At the DFT-PBE level, scandium rhodium silicide (Sc4Rh7Si6) [Im-3m, No. 229] shows a calculated density of 6.83 g cm⁻³, an E_hull (compound itself excluded from the hull) of -24 meV per atom, a cohesive energy of 5.99 eV/atom and a D(EF) of 0.51 per eV per atom.
At the DFT-r2SCAN level, barium titanium iron arsenide (BaTiFeAs2) [I-4m2, No. 119] shows a mean atomic volume of 22.3 A^3/atom.